Q: What does RPBE give for SiH3/Ir(111), clean surface (coverage 0.98 × 10¹⁴ cm⁻², molecular state) (remark: the same calculation in r2SCAN+rVV10 missed its lab check; at best metastable, as a reacted form is lower in r2SCAN+rVV10)?
A: The adsorbate binding energy E_b (more negative = stronger binding) is -2.20 eV.

Q: What does r2SCAN with HSE06 band edges give for Mo on the Ta site in B-Ta2O5?
A: The E_ZPL (hole capture, initial charge 0) is 3.04 eV, the structural relaxation energy after a defect of charge 0 captures a hole is 0.92 eV, the mean energy of the phonons coupled to hole capture by a centre of charge 0 is 83 meV, the HR factor S, lower limit (h⁺ capture, charge state 0) is 11.0, the classical barrier for nonradiative hole capture in charge state 0 is 1.23 eV and the emission bandwidth at 300 K for hole capture by a center of charge 0 is 0.68 eV.

Task: estimate the rev-vdW-DF2//r2SCAN+rVV10 result for the etch step (*Si)SiF3 + F2(g) → *SiF + SiF4(g) (F2 breaking the last Si-Si back bond) on Si(111) capped by a monolayer of H, one on each topmost Si (cell area 1.15 nm²) (remark: not checked against measurements).
Answer: reaction energy from the separated reactants to the separated products -7.50 eV

Task: estimate the r2SCAN+rVV10 result for a free-standing (010) film of 6 cation layers cut from polar orthorhombic (Pca21) HfO2 (polar axis c, 1×2 cell, bare) (remark: not checked against measurements).
Answer: eff. coordination no., cation layer 1 from the surface, avg. of both faces 5.4, eff. coordination no., cation layer 2 from the surface, avg. of both faces 6.8 and eff. coordination no., cation layer 3 from the surface, avg. of both faces 6.9

Q: What does PBEsol ΔSCF on r2SCAN geometries give for O on N's site next to P on N's site in wurtzite GaN in P63mc (charge +1, atom: P with 4 Ga at 2.20 to 2.21 Å, part of the defect) (remark: such values missed their lab check, which had only other elements)?
A: The P 2p core-level shift with respect to P_Ga in the +2 charge state is -5.25 eV.

Q: What does DD-RSH-CAM give for interstitial C in rhombohedral BaTiO3 in R3m (remark: a lower state may be missing; this method missed its lab check)?
A: The (+4/+2) CTL above the VBM is 3.55 eV, the (+4/+2) CTL below the CBM is 1.75 eV, the (+2/−1) CTL above the VBM is 3.98 eV, the (+2/−1) CTL below the CBM is 1.32 eV, the (−1/−2) CTL above the VBM is 4.26 eV and the (−1/−2) CTL below the CBM is 1.05 eV.

Q: What does CCSD(T)//ωB97X-D3(BJ) give for the gas-phase dissociative ionization e⁻ + BMe2(O2CH) → BMe2⁺ + O2CH + 2 e⁻ (remark: not checked against measurements)?
A: The thermochemical threshold at 0 K is 11.89 eV.

Task: estimate the r2SCAN-D4//PBE0-D3(BJ) result for the gas-phase reaction W(OEt)6 → WH(OEt)5 + MeCHO (remark: not checked against measurements).
Answer: molar enthalpy of reaction, Δ_rH_m, at 298 K 166.7 kJ mol⁻¹